1. intermetallic Mg2In3(10-11) surface (R-3m), 11.5 Å thick film: LDA work function Φ 3.95 eV
2. intermetallic MgScNi(110) surface (P4/mmm), 6.7 Å thick film: r²SCAN work function Φ 3.62 eV
3. Ta6Mo (I4/mmm), (001) surface, 11.5 Å film: r2SCAN+SOC work function Φ 3.85 eV
4. Sc5As4Se(110) surface (I4/m), 18.1 Å thick film: HSE06 work function Φ 3.63 eV
5. intermetallic Ca2Au2Cu(100) surface (Immm), 8.4 Å thick film: HSE06 work function Φ 3.08 eV
6. calcium iron silicide (CaFe2Si2) (I4/mmm), (101) facet, 3.6 Å thick film: HSE12s work function Φ 4.98 eV
7. intermetallic LaYGa2(110) surface (P4/mmm), 5.1 Å thick film: r²SCAN work function Φ 2.96 eV
8. intermetallic BaSrIrGa(11-20) surface (R3m), 4.3 Å thick film: PBEsol work function Φ 2.54 eV
9. PdNiCu4, (110) film, about 9 Å thick: vdW-DF work function Φ 4.63 eV
10. lanthanum copper nickel germanide (LaCuNiGe2) (I-4m2), (100) facet, 6.3 Å thick film: PBEsol work function Φ 3.91 eV
11. intermetallic RuPt2Au(11-20) surface (R-3m), 6.9 Å thick film: r²SCAN work function Φ 4.97 eV
12. Mo6Ni7 (R-3m), (10-11) surface, 12.1 Å film: r2SCAN+rVV10 work function Φ 4.54 eV
13. gold silicide (Au4Si) (C222_1), (110) facet, 14.0 Å thick film: r2SCAN+SOC work function Φ 5.04 eV
14. ScAu2Si (Cmcm), (001) surface, 10.4 Å film: r²SCAN work function Φ 4.85 eV
15. intermetallic LaIrZn, (11-20) slab, thickness ≈ 11 Å: N12 work function Φ 3.05 eV
16. intermetallic Ag4In5(100) surface (C2/m), 10.0 Å thick film: v2-sregTM work function Φ 4.13 eV
17. intermetallic CoAl3(0001) surface (P6_3/mmc), 7.5 Å thick film: r²SCAN work function Φ 3.57 eV
18. intermetallic V2WRh(110) surface (P4/mmm), 8.6 Å thick film: LDA work function Φ 4.65 eV
19. Pt2GaSi (P21/m), (001) surface, 18.7 Å film: LDA work function Φ 4.41 eV
20. intermetallic Pd3AuZn4(110) surface (P4/mmm), 4.1 Å thick film: HSE06 (remark: doubtful) work function Φ 4.48 eV
21. La6NSe3S2(010) surface (C2/m), 6.1 Å thick film: r²SCAN work function Φ 2.68 eV
22. intermetallic Pd8Cu(110) surface (I4/mmm), 5.8 Å thick film: HSE06 work function Φ 5.08 eV
23. La2Sc2Sb2P(100) surface (I4/mmm), 12.0 Å thick film: HSE06 work function Φ 3.19 eV
24. AuSnAs (C2), (100) surface, 10.0 Å film: r²SCAN work function Φ 4.98 eV
25. In3GaSe3S, Pb substituting for Ga in a sheet, 1 in 4: HSE06 work function Φ 5.11 eV
26. scandium chromium oxide (ScCrO4) (I4_1/amd), (110) facet, 7.2 Å thick film: HSE06 (remark: doubtful: the run may have ended in a false, metastable or unconverged electronic or spin state) work function Φ 6.10 eV
27. Nb2Mo3S7Se3, neutral vacancy on the S sublattice (V(S)) (site 6 of 7) in a sheet, 30-atom supercell: r²SCAN (remark: doubtful) work function Φ 6.05 eV
28. YPtAg2 (I4/mmm), (100) surface, 6.0 Å film: r²SCAN work function Φ 4.03 eV
29. Pt(311) surface (Fm-3m), 5.9 Å thick film: PBEsol work function Φ 6.00 eV; vs experiment: Pt (fcc, Fm-3m): work function = 5.32 eV
30. intermetallic MgCu2(10-10) surface (P6_3/mmc), 12.8 Å thick film: PBEsol work function Φ 3.84 eV
31. Hf3NbC2Si2(11-20) surface (P3m1), 8.0 Å thick film: PBEsol work function Φ 3.54 eV
32. simple cubic Po(311) surface, 7.0 Å thick film: HSE06 work function Φ 4.80 eV